Ta$_{3}$W$_{5}$ in Im$\bar{3}$m was studied in DFT (PBEsol), where its mean atomic volume equals 16.3 A^3/atom.